Simulation summary

Within G0W0@HSE06, zinc-blende cadmium(II) selenide (F4̄3m) (start: HSE06) is found to have a minimum direct energy gap Eg from HSE06-based G₀W₀ of 1.97 eV and a difference between the lowest direct and fundamental band gaps (E_dir − Eg) from G₀W₀ on top of HSE06 of 0.00 eV. When it is measured, the band gap is 1.7 eV (zincblende, 300 K).